## Nb-Rh-Pt-Zn compound NbRhPtZn (No. 119)
SevenNet-0 (machine-learned potential) results
bulk modulus: 188 GPa